{"compound": "RhSbSe", "space_group": "P2_13", "system": "(1 1 0) surface", "method": "r2SCAN", "surface energy per unit area [J/m2]": 1.26}